First-principles data

## a-HfO2 with 6.7 F/nm², reaction F* + Hf(MeCp)2Me(OMe) → OMe* + Hf(MeCp)2MeF (Hf(MeCp)2Me(OMe) = methoxo(methyl)bis(methylcyclopentadienyl)hafnium), cell footprint 1.19 nm², gas pressure set to 10 Pa
transition-state theory on r²SCAN+rVV10 results
remark: this method missed its lab check on sticking probabilities; one patch of a glass that a learned potential made; the saddle may be that of another motion; the slab has a lower form
Arrhenius activation energy of the reaction from the adsorbed state (250 °C): 0.91 eV
log10 of the prefactor of the reaction from the adsorbed state in s⁻¹ (250 °C): 12.3
log10 of the rate constant of the reaction from the adsorbed state in s⁻¹ (250 °C): 3.5
log10 of the reverse rate constant in s⁻¹ (250 °C): 8.2
log10 of the reaction probability per collision (250 °C): 0.0

## TiN(100) (clean surface), reaction [C6H6N]* + AlHMe2 → Me* + [C6H6N]AlHMe* (AlHMe2 = hydridodimethylaluminium) at a full inhibitor layer of aniline (bound by aniline → C6H6N* + ½ H2; 4.5 per nm²), less one molecule per cell,, cell footprint 1.78 nm², gas pressure set to 10 Pa
transition-state theory on optB88-vdW//r²SCAN+rVV10 results
remark: not checked against measurements; a lower path may exist; from a constrained structure, not a true saddle; its electronic state is in doubt; the top may be a constrained point on the way into the layer; the top of the way in, as none of the reaction's own was located; with estimated vibrations
Arrhenius activation energy of the reaction from the adsorbed state (250 °C): 1.65 eV
log10 of the rate constant of the reaction from the adsorbed state in s⁻¹ (250 °C): 0.2
log10 of the forward rate per site in s⁻¹, ignoring the reverse reaction (250 °C): 0.2

## W(110) (clean surface), reaction Y(MeCp)3 → C18H20Y* + H* (by C-H scission; Y(MeCp)3 = tris(methylcyclopentadienyl)yttrium), cell footprint 1.13 nm², gas pressure set to 10 Pa
transition-state theory on rev-vdW-DF2//r²SCAN+rVV10 results
remark: this method missed its lab check on sticking probabilities; crowded by its periodic images; the adsorbed molecule has a nearly broken bond
Arrhenius activation energy of the reaction from the adsorbed state (250 °C): 0.05 eV
log10 of the rate constant of the reaction from the adsorbed state in s⁻¹ (250 °C): 12.8

## α-cristobalite SiO2(101) at a coverage of 4.9 Cl nm⁻², reaction Cl* + Hf(NEtMe)4 → NEtMe* + HfCl(NEtMe)3 (Hf(NEtMe)4 = tetrakis(ethylmethylamido)hafnium), cell footprint 1.63 nm², gas pressure set to 10 Pa
transition-state theory on r²SCAN+rVV10 results
remark: this method missed its lab check on sticking probabilities; a lower path may exist
Arrhenius activation energy of the reaction from the adsorbed state (250 °C): 0.93 eV
log10 of the prefactor of the reaction from the adsorbed state in s⁻¹ (250 °C): 10.9
log10 of the rate constant of the reaction from the adsorbed state in s⁻¹ (250 °C): 2.0
log10 of the reverse rate constant in s⁻¹ (250 °C): 7.6
log10 of the reaction probability per collision (250 °C): -11.6

## Ru(0001) (clean surface), reaction Ru(EtCp)2 → C14H17Ru* + H* (by C-H scission; Ru(EtCp)2 = bis(ethylcyclopentadienyl)ruthenium) at a full inhibitor layer of FC6H4NH2 (bound by FC6H4NH2 → C6H5NF* + ½ H2; 2.5 per nm²), less one molecule per cell,, cell footprint 1.57 nm², gas pressure set to 10 Pa
transition-state theory on r²SCAN+rVV10 results
remark: not checked against measurements; with estimated vibrations
Arrhenius activation energy of the reaction from the adsorbed state (250 °C): 0.27 eV
log10 of the prefactor of the reaction from the adsorbed state in s⁻¹ (250 °C): 12.8
log10 of the rate constant of the reaction from the adsorbed state in s⁻¹ (250 °C): 10.2
log10 of the reverse rate constant in s⁻¹ (250 °C): 6.8
log10 of the reaction probability per collision (250 °C): 0.0